Computed values

We ran RPBE on Au3Lu (Pmmn) (remark: +0.99 eV on another face) and found that its adsorption energy of O less that of OH by RPBE is 0.76 eV.